When the gas-phase protolysis SiHCl3 + CH3CH(CH3)OH → SiCl3OCH(CH3)2 + H2 is calculated with transition-state theory with Eckart tunneling on PBE0-D3(BJ)//ωB97X-D3(BJ) (remark: the same calculation in ωB97M-V missed its lab check on rates), the log10 of the rate constant in cm³ molecule⁻¹ s⁻¹ (100 °C, high-pressure limit) is -29.0, the log10 of the rate constant in cm³ molecule⁻¹ s⁻¹ (200 °C, high-pressure limit) is -26.3, the log10 of the rate constant in cm³ molecule⁻¹ s⁻¹ (300 °C, high-pressure limit) is -24.4 and the log10 of the rate constant in cm³ molecule⁻¹ s⁻¹ (400 °C, high-pressure limit) is -23.1. When the gas-phase silylation reaction InF3 + SiH4 → In(SiH3)F2 + HF is calculated with transition-state theory with Eckart tunneling on CCSD(T)//ωB97X-D3(BJ) (remark: not checked against measurements; its basis overbinds saddles with such heavy atoms, so the barrier is probably too low), the log10 of the rate constant in cm³ molecule⁻¹ s⁻¹ (100 °C, high-pressure limit) is -24.6, the log10 of the rate constant in cm³ molecule⁻¹ s⁻¹ (200 °C, high-pressure limit) is -22.1, the log10 of the rate constant in cm³ molecule⁻¹ s⁻¹ (300 °C, high-pressure limit) is -20.3 and the log10 of the rate constant in cm³ molecule⁻¹ s⁻¹ (400 °C, high-pressure limit) is -19.1. We ran transition-state theory with Eckart tunneling on r²SCAN-D4//ωB97X-D3(BJ) on the gas-phase silylation reaction SiH(CH3)3 + Si2H6 → CH3SiH(CH3)SiH3 + SiH3CH3 (remark: not checked against measurements) and found that its log10 of the rate constant in cm³ molecule⁻¹ s⁻¹ (100 °C, high-pressure limit) is -61.6, its log10 of the rate constant in cm³ molecule⁻¹ s⁻¹ (200 °C, high-pressure limit) is -51.7, its log10 of the rate constant in cm³ molecule⁻¹ s⁻¹ (300 °C, high-pressure limit) is -45.3 and its log10 of the rate constant in cm³ molecule⁻¹ s⁻¹ (400 °C, high-pressure limit) is -40.7. When the abstraction reaction AlH(CH3)2 + H → AlH(CH2)(CH3) + H2 in the gas phase is calculated with transition-state theory with Eckart tunneling on PBE0-D3(BJ)//ωB97X-D3(BJ), the log10 of the rate constant in cm³ molecule⁻¹ s⁻¹ (100 °C, high-pressure limit) is -12.8, the log10 of the rate constant in cm³ molecule⁻¹ s⁻¹ (200 °C, high-pressure limit) is -12.4, the log10 of the rate constant in cm³ molecule⁻¹ s⁻¹ (300 °C, high-pressure limit) is -12.0 and the log10 of the rate constant in cm³ molecule⁻¹ s⁻¹ (400 °C, high-pressure limit) is -11.7. We ran transition-state theory with Eckart tunneling on r²SCAN-D4//ωB97X-D3(BJ) on the gas-phase reaction Ru(C2H5)Cp(CO)2 + cyclo[CH2SiH2CH2SiH2] → Ru(CH2SiH2CH2SiH2CH2CH3)Cp(CO)2 (second reactant: a molecular model of a carbosilane ring of two Si; surface modeled: a low-k organosilicate) (remark: not checked against measurements; part of the path wasn't followed, so the barrier may be higher) and found that its log10 of the rate constant in cm³ molecule⁻¹ s⁻¹ (100 °C, high-pressure limit) is -45.3, its log10 of the rate constant in cm³ molecule⁻¹ s⁻¹ (200 °C, high-pressure limit) is -39.0, its log10 of the rate constant in cm³ molecule⁻¹ s⁻¹ (300 °C, high-pressure limit) is -34.9 and its log10 of the rate constant in cm³ molecule⁻¹ s⁻¹ (400 °C, high-pressure limit) is -32.0. When the gas-phase reaction SiCl3(CH2CH2CH3) + SiF(OH)(OSiH3)2 → SiCl2(CH2CH2CH3)(OSiF(OSiH3)2) + HCl (second reactant: a molecular model of a silanol beside a fluoride; surface modeled: silica) is calculated with transition-state theory with Eckart tunneling on PBE0-D3(BJ)//ωB97X-D3(BJ) (remark: not checked against measurements; part of the path wasn't followed, so the barrier may be higher), the log10 of the rate constant in cm³ molecule⁻¹ s⁻¹ (100 °C, high-pressure limit) is -26.0, the log10 of the rate constant in cm³ molecule⁻¹ s⁻¹ (200 °C, high-pressure limit) is -24.2, the log10 of the rate constant in cm³ molecule⁻¹ s⁻¹ (300 °C, high-pressure limit) is -23.1 and the log10 of the rate constant in cm³ molecule⁻¹ s⁻¹ (400 °C, high-pressure limit) is -22.2. We ran transition-state theory with Eckart tunneling on PBE0-D3(BJ)//ωB97X-D3(BJ) on the gas-phase reaction Si(CH3)2(N(CH3)2)2 + SiH(NH2)3 → SiH(CH3)2(N(CH3)2) + Si(NH2)3(N(CH3)2) (second reactant: a molecular model of a hydride on nitride; surface modeled: silicon nitride) (remark: not checked against measurements) and found that its log10 of the rate constant in cm³ molecule⁻¹ s⁻¹ (100 °C, high-pressure limit) is -29.6, its log10 of the rate constant in cm³ molecule⁻¹ s⁻¹ (200 °C, high-pressure limit) is -26.9, its log10 of the rate constant in cm³ molecule⁻¹ s⁻¹ (300 °C, high-pressure limit) is -25.2 and its log10 of the rate constant in cm³ molecule⁻¹ s⁻¹ (400 °C, high-pressure limit) is -23.9. When the gas-phase reaction Hf(N(CH3)2)3Cp + Si(NH2)4 → Hf(NHSi(NH2)3)(N(CH3)2)2Cp + HN(CH3)2 (second reactant: a molecular model of an amino group; surface modeled: silicon nitride) is calculated with transition-state theory with Eckart tunneling on PBE0-D3(BJ)//ωB97X-D3(BJ) (remark: not checked against measurements; another of the model's groups binds in the highest saddle, which may lie too low; overstated, as the saddle lies below the reactants), the log10 of the rate constant in cm³ molecule⁻¹ s⁻¹ (100 °C, high-pressure limit) is -18.1, the log10 of the rate constant in cm³ molecule⁻¹ s⁻¹ (200 °C, high-pressure limit) is -17.9, the log10 of the rate constant in cm³ molecule⁻¹ s⁻¹ (300 °C, high-pressure limit) is -17.7 and the log10 of the rate constant in cm³ molecule⁻¹ s⁻¹ (400 °C, high-pressure limit) is -17.6. We ran transition-state theory with Eckart tunneling on ωB97M-V//ωB97X-D3(BJ) on the oxidative addition reaction RhCl(CO) + CH3CH2I → Rh(C2H5)ClI(CO) in the gas phase (remark: this method missed its lab check on rates; needs a change of spin, so may be far slower; overstated, as the saddle lies below the reactants; may be far slower at low pressure; backside and radical paths weren't searched) and found that its log10 of the rate constant in cm³ molecule⁻¹ s⁻¹ (100 °C, singlet path, high-pressure limit) is -12.7, its log10 of the rate constant in cm³ molecule⁻¹ s⁻¹ (200 °C, singlet path, high-pressure limit) is -13.2, its log10 of the rate constant in cm³ molecule⁻¹ s⁻¹ (300 °C, singlet path, high-pressure limit) is -13.4 and its log10 of the rate constant in cm³ molecule⁻¹ s⁻¹ (400 °C, singlet path, high-pressure limit) is -13.6. When the oxidative addition reaction RhCl(CO) + CH4 → RhH(CH3)Cl(CO) in the gas phase is calculated with transition-state theory with Eckart tunneling on ωB97M-V//ωB97X-D3(BJ) (remark: this method missed its lab check on rates; needs a change of spin, so may be far slower; may be far slower at low pressure), the log10 of the rate constant in cm³ molecule⁻¹ s⁻¹ (100 °C, singlet path, high-pressure limit) is -14.7, the log10 of the rate constant in cm³ molecule⁻¹ s⁻¹ (200 °C, singlet path, high-pressure limit) is -14.2, the log10 of the rate constant in cm³ molecule⁻¹ s⁻¹ (300 °C, singlet path, high-pressure limit) is -13.8 and the log10 of the rate constant in cm³ molecule⁻¹ s⁻¹ (400 °C, singlet path, high-pressure limit) is -13.5. When the reaction of WO2Cl2 with CH3OH to form WO2(CH3O)Cl and HCl in the gas phase is calculated with transition-state theory with Eckart tunneling on CCSD(T)//ωB97X-D3(BJ) (remark: the same calculation in ωB97M-V missed its lab check on rates; its basis overbinds saddles with such heavy atoms, so the barrier is probably too low), the log10 of the rate constant in cm³ molecule⁻¹ s⁻¹ (100 °C, high-pressure limit) is -16.9, the log10 of the rate constant in cm³ molecule⁻¹ s⁻¹ (200 °C, high-pressure limit) is -16.4, the log10 of the rate constant in cm³ molecule⁻¹ s⁻¹ (300 °C, high-pressure limit) is -16.0 and the log10 of the rate constant in cm³ molecule⁻¹ s⁻¹ (400 °C, high-pressure limit) is -15.7. We ran transition-state theory with Eckart tunneling on PW6B95-D3(BJ)//ωB97X-D3(BJ) on the gas-phase protolysis Ir(acac)(CO)2 + HCl → IrCl(CO)2 + Hacac (Hacac: acetylacetone (enol), acac: acetylacetonate) (remark: the same calculation in ωB97M-V missed its lab check on rates) and found that its log10 of the rate constant in cm³ molecule⁻¹ s⁻¹ (100 °C, high-pressure limit) is -23.8, its log10 of the rate constant in cm³ molecule⁻¹ s⁻¹ (200 °C, high-pressure limit) is -21.5, its log10 of the rate constant in cm³ molecule⁻¹ s⁻¹ (300 °C, high-pressure limit) is -20.0 and its log10 of the rate constant in cm³ molecule⁻¹ s⁻¹ (400 °C, high-pressure limit) is -18.9. When the gas-phase protolysis Ir(acac)(cod) + HCl → Ir(cod)Cl + Hacac (Hacac: acetylacetone (enol), acac: acetylacetonate, cod: 1,5-cyclooctadiene) is calculated with transition-state theory with Eckart tunneling on r²SCAN-D4//ωB97X-D3(BJ) (remark: the same calculation in ωB97M-V missed its lab check on rates), the log10 of the rate constant in cm³ molecule⁻¹ s⁻¹ (100 °C, high-pressure limit) is -17.2, the log10 of the rate constant in cm³ molecule⁻¹ s⁻¹ (200 °C, high-pressure limit) is -16.4, the log10 of the rate constant in cm³ molecule⁻¹ s⁻¹ (300 °C, high-pressure limit) is -15.8 and the log10 of the rate constant in cm³ molecule⁻¹ s⁻¹ (400 °C, high-pressure limit) is -15.4. When the protonolysis channel of the gas-phase TiCl4 + (CH3)2NNH2 reaction leading to Ti(CH3N(CH3)NH)Cl3 + HCl is calculated with transition-state theory with Eckart tunneling on r²SCAN-D4//ωB97X-D3(BJ) (remark: the same calculation in ωB97M-V missed its lab check on rates), the log10 of the rate constant in cm³ molecule⁻¹ s⁻¹ (100 °C, high-pressure limit) is -15.5, the log10 of the rate constant in cm³ molecule⁻¹ s⁻¹ (200 °C, high-pressure limit) is -15.4, the log10 of the rate constant in cm³ molecule⁻¹ s⁻¹ (300 °C, high-pressure limit) is -15.3 and the log10 of the rate constant in cm³ molecule⁻¹ s⁻¹ (400 °C, high-pressure limit) is -15.1. We ran transition-state theory with Eckart tunneling on PW6B95-D3(BJ)//ωB97X-D3(BJ) on the gas-phase reaction HfCpCl3 + SiF(OSiH3)3 → HfCpCl2F + SiCl(OSiH3)3 (second reactant: a molecular model of a fluoride; surface modeled: silica) (remark: not checked against measurements; another of the model's groups binds in the highest saddle, which may lie too low) and found that its log10 of the rate constant in cm³ molecule⁻¹ s⁻¹ (100 °C, high-pressure limit) is -24.5, its log10 of the rate constant in cm³ molecule⁻¹ s⁻¹ (200 °C, high-pressure limit) is -23.1, its log10 of the rate constant in cm³ molecule⁻¹ s⁻¹ (300 °C, high-pressure limit) is -22.2 and its log10 of the rate constant in cm³ molecule⁻¹ s⁻¹ (400 °C, high-pressure limit) is -21.5. We ran transition-state theory with Eckart tunneling on r²SCAN-D4//ωB97X-D3(BJ) (ωB97X-V for some structures) on the gas-phase reaction MoO2Br2 + Si(NH2)4 → MoO(OSi(NH2)3)(NH2)Br2 (second reactant: a molecular model of an amino group; surface modeled: silicon nitride) (remark: not checked against measurements; another of the model's groups binds in the highest saddle, which may lie too low; overstated, as the saddle lies below the reactants) and found that its log10 of the rate constant in cm³ molecule⁻¹ s⁻¹ (100 °C, high-pressure limit) is -14.8, its log10 of the rate constant in cm³ molecule⁻¹ s⁻¹ (200 °C, high-pressure limit) is -15.1, its log10 of the rate constant in cm³ molecule⁻¹ s⁻¹ (300 °C, high-pressure limit) is -15.3 and its log10 of the rate constant in cm³ molecule⁻¹ s⁻¹ (400 °C, high-pressure limit) is -15.4.